Formula, Symmetry, System, Functional, Remark, Result
bare Rh(111), -, "ordered monolayer of the thiol C12H10S (R-SH → RS* + ½ H2, R = biphenyl-4-yl), 4.02 molecules per nm², 2 per cell", rev-vdW-DF2, this kind of calculation missed its lab check, "coating thickness t (highest atom of the surface before coating to highest atom of the monolayer, H ignored) 9.2 angstrom"
coherent epitaxial film of Al0.25Ga0.75N on the (0001) surface of GaN, -, N atom (bonded to 3 Ga at 1.91 to 1.97 Å and 1 Al at 1.93 Å; 2.3 Å from the defect's centre; 1.6 Å into the Al0.25Ga0.75N from the interface at the N face (000-1) of GaN) at interstitial H (charge -1; 0.3 Å into the Al0.25Ga0.75N from the interface at the N face (000-1) of GaN) in a stack, hybrid DFT (HSE06), one small model of the interface; the alloy is an ordered stand-in, ground-state IAO charge of N -0.92 e
P21/c monoclinic phase of HfO2 with La dopants on 6.25% of cation sites and Nb co-dopants on 6.25%, -, "+2% biaxial strain relative to the polar phase's (001) plane, lowest-energy orientation for this phase, one Hf28La2Nb2O64 SQS cell", HSE06 on r2SCAN+rVV10 geometries, not checked against measurements, total energy difference with respect to the Pca2_1 ferroelectric film -74.7 meV per formula unit
amorphous oxide of In and Ga in the atomic ratio 2:1, -, "In atom (bonded to 6 O; to 5 O without the defect; 3.71 Å from the defect) at an O vacancy holding two H (charge 0; as two H on metals; the missing O was bonded to 2 In and 1 Ga; nearest metals Ga at 1.9 Å, In at 2.0 Å, In at 2.1 Å, In at 3.4 Å and In at 3.8 Å)", HSE06 on r2SCAN geometries, "such values missed their lab check, which had only other elements; a learned potential made the glass; the structure isn't a minimum in HSE06; includes a lasting rearrangement of the glass", ¹¹⁵In NMR quadrupolar coupling parameter C_Q 393 MHz
Si_i near the SiO2/Si3N4 interface, -, "d = 6.6 Å from interface 2 into the a-Si3N4, bonded to 4 N (charge +4), bonded to 1 H, 2 N and 1 Si (charge -2)", hybrid DFT (HSE06), one site in one model; a metastable level; the glass itself may hold the carrier; its rebonding leaves an atom further out short of a bond; the defect moves or rebonds away from this site; not converged with the cell's size; this method missed its lab check, (+3/+2) charge transition level above the a-Si3N4 VBM 0.58 eV; energy from the +3/+2 transition level up to the amorphous Si3N4 CBM 3.86 eV; (+3/+2) charge transition level above the a-SiO2 VBM 2.92 eV; energy from the +3/+2 transition level up to the amorphous SiO2 CBM 4.55 eV
hexagonal gallium(III) nitride, -, "N_i-N_i pair, charge state +1, C1 symmetry", RPBE at r2SCAN's lattice, -, "⟨d(N–N)⟩ over 2 neighbours, second of the defect's two N 1.381 angstrom; average N-N bond length to 2 neighbors, for one of the defect's two N atoms 1.383 angstrom"
zincblende gallium(III) arsenide, F-43m, "V_As-B_Ga pair, charge 0, spin 1/2, about Cs symmetry, nucleus: As with 4 Ga at 2.45 to 2.46 Å, 5.87 Å from the atom with the most spin", hybrid DFT (HSE06), this charge is never the stable one; the isotropic part lacks core polarization; in a test radical the isotropic part was over 25% off the all-electron value, ⁷⁵As isotropic hfcc 73.9 MHz; ⁷⁵As anisotropic HFCC (A∥ − A_iso)/2 6.30 MHz
o-hafnium dioxide, Pca21, "W_Hf defect, spin state with total moment 2 μB for defect charge -2 and 1 μB for defect charge -3", hybrid DFT (HSE06), one charge is never the lowest (negative U); such values missed their lab check, "relaxation energy in charge state -2, from the equilibrium geometry of charge state -3 1.26 eV; mean number of phonons emitted (Huang–Rhys factor) on relaxing in charge state -2 from the charge -3 geometry 57; effective mode energy in charge state -2, one-dimensional -2/-3 configuration coordinate 18 meV; relaxation energy in charge state -3, from the equilibrium geometry of charge state -2 1.21 eV; mean number of phonons emitted (Huang–Rhys factor) on relaxing in charge state -3 from the charge -2 geometry 60; effective mode energy in charge state -3, one-dimensional -2/-3 configuration coordinate 16 meV"